Calculated properties

Formula & Symmetry & System & Theory & Remark & Result \\
\hline
CsCl-type TaMo & - & on the lattice of WMo & r2SCAN meta-GGA & - & density of states within about 0.2 eV of the Fermi level 0.534 states/eV per atom; mean Fermi velocity 8.650 10⁵ m/s \\
B2 AuZn & Pm-3m & - & r2SCAN meta-GGA & - & density of states within about 0.2 eV of the Fermi level 0.222 states/eV per atom; mean Fermi velocity 15.90 10⁵ m/s; Drude plasma energy (mean over directions) 9.725 eV; resistivity times mean free path, ρλ (mean over directions) 8.190 10⁻¹⁶ Ω m² \\
alpha-molybdenum diboride & P6/mmm & - & DFT-LDA & - & density of states within about 0.2 eV of the Fermi level 0.485 states/eV per atom; mean Fermi velocity 6.509 10⁵ m/s \\
TiMoN & I-4m2 & - & PW91 & - & density of states within about 0.2 eV of the Fermi level 0.516 states/eV per atom \\
Pb (metallic lead) & I41/amd & - & PW91 & - & density of states within about 0.2 eV of the Fermi level 0.643 states/eV per atom \\
TiTa2NbC4 & I-4m2 & - & r2SCAN meta-GGA & - & density of states within about 0.2 eV of the Fermi level 0.305 states/eV per atom \\
rhombohedral elemental antimony & - & +2% biaxial strain in the (10-10) plane & GGA-PBEsol & doubtful & density of states within about 0.2 eV of the Fermi level 0.089 states/eV per atom; Drude plasma energy (mean over directions) 2.616 eV; resistivity times mean free path, ρλ (mean over directions) 65.37 10⁻¹⁶ Ω m² \\
tetragonal zirconium(II) hydride & - & -1.2% uniaxial strain along [100] & GGA-PBEsol & - & density of states within about 0.2 eV of the Fermi level 0.210 states/eV per atom; mean Fermi velocity 4.306 10⁵ m/s; Drude plasma energy (mean over directions) 3.682 eV; resistivity times mean free path, ρλ (mean over directions) 19.10 10⁻¹⁶ Ω m²; energy relative to the unstrained cell 0.699 meV/atom; uniaxial stress, positive in tension -1.868 GPa \\